PBEsol gives tetragonal Y2AuZn (#123) a density of states within about 0.4 eV of the Fermi level of 0.731 states/eV per atom.
PBEsol predicts that Zr_Ti (site 2 of 3) in rhombohedral Ti5Al2N3 (#166) (1/20 substitution) has a density of states within about 0.4 eV of the Fermi level of 0.448 states/eV per atom.
PBEsol predicts that monoclinic Co3Ga2Ge2 (#12) (remark: doubtful: it relaxed to a cell whose proportions differ from the given one's by over 8%) has a density of states within about 0.4 eV of the Fermi level of 0.564 states/eV per atom.
r2SCAN+SOC gives In_Ga in orthorhombic Ca5Ga2Al (#69) (1/8 substitution) a density of states within about 0.4 eV of the Fermi level of 0.748 states/eV per atom.